Q: What does DFT (r2SCAN) give for LiBa3Ru2O9 in Cmcm?
A: The 44 component of the elastic stiffness tensor in Voigt notation is 32.3 GPa, the 55 component of the elastic stiffness tensor in Voigt notation is 34.4 GPa and the 66 component of the elastic stiffness tensor in Voigt notation is 50.8 GPa.

Task: estimate the r²SCAN+rVV10 result for monoclinic LaAgSnTe3 (lanthanum silver tin telluride) in P2_1/m.
Answer: 46 component of the elastic stiffness tensor in Voigt notation -2.1 GPa